PET-OMAD-S (machine-learned potential) predicts that Pb_Na in NaPd3O4 (Pm-3n) (1 in 4) has a substitution energy of 1.12 eV.
PBEsol gives the (1 1 0) face of CuAl4 (Immm) (9.0 Å film) an electronic DOS in a window of about ±0.2 eV centered on the Fermi energy of 0.400 states/eV per atom.
vdW-DF-C09 gives In_Ir in IrO2 (P42/mnm) (1 in 8) an electronic DOS in a window of about ±0.4 eV centered on the Fermi energy of 0.468 states/eV per atom.
HSE06 predicts that a (001)-oriented film of ordered Hf0.5Ti0.5O2 (about 7 Å thick (on the ordered crystal's own axes), with Se for the outermost O) has a CBM depth below vacuum of 4.32 eV.
PBE+D3(BJ) predicts that an ultrathin sheet of ordered PtS0.5Te0.5 (R3m) (2 layers) has an electronic DOS in a window of about ±0.2 eV centered on the Fermi energy of 0.519 states/eV per atom.
PBEsol gives the (11-20) face of ordered AlP0.25As0.5Sb0.25 (R3m) (8.1 Å film) a VBM depth below vacuum of 5.19 eV.
PBE+D3 gives the (1 0 0) face of AgCu2AuSn2 (I4mm) (8.4 Å film) (remark: doubtful: it includes the strain energy of another functional's geometry) a surface energy γ of 1.13 J m⁻².
PBE+D3(BJ) predicts that PbCdTe2 (R3m) has a wavenumber of the lowest-lying optical phonon at the Brillouin zone centre (negative if imaginary) of 19.04 cm-1.
PW91 gives the (11-20) face of PbSiC2 (P3m1) (6.8 Å film) a VBM depth below vacuum of 4.70 eV.
vdW-DF gives the (11-20) face of NiHI (P63/mmc) (8.8 Å film) an electronic DOS in a window of about ±0.2 eV centered on the Fermi energy of 0.720 states/eV per atom.
PBE+D3(BJ) predicts that ordered Bi4Te0.5Se2.5 (P2/m) has an E_form of -0.25 eV per atom.
r2SCAN gives the (11-20) face of Pb2PF (R-3m) (8.3 Å film) a VBM depth below vacuum of 4.16 eV.
LDA gives the (0 0 1) face of W2Re (Fmmm) (19.8 Å film) a DOS at the Fermi level of 0.846 states/eV per atom.
PBEsol predicts that the (0 1 0) face of ordered In0.25Ga0.75As (Cm) (10.2 Å film) has a mean NN distance of 2.469 angstrom, a vertical distance between the film's topmost and bottommost nuclei of 8.858 angstrom and a minimum atomic pair distance r_min of 2.416 angstrom.
PET-OMAD-S (machine-learned potential) predicts that the (11-20) face of BeTiB (P-6m2) (6.6 Å film) has a surface energy γ of 3.41 J m⁻².
LAK predicts that C_N^0 in Nb2CN (R-3m) (28-atom cell) has an electronic DOS in a window of about ±0.4 eV centered on the Fermi energy of 0.312 states/eV per atom.